When the δ-Ni2Si(010) / 4 atomic planes of hcp Ru(0001) / δ-Ni2Si(010) junction (listed from the bottom up, matched at 2:11:2 surface cells, strained by up to 2.3%, each crystal's close-packed rows turned from the last one's by 1° then 1°) is calculated with r2SCAN meta-GGA (remark: an idealized interface), the bottom Ni2Si net charge per area (Bader partitioning) is 1.3 e/nm², the electrons lost per unit area by the Ru (Bader analysis, negative if gained) is -2.6 e/nm² and the net Bader charge per area σ_Bader of the upper Ni2Si is 1.3 e/nm².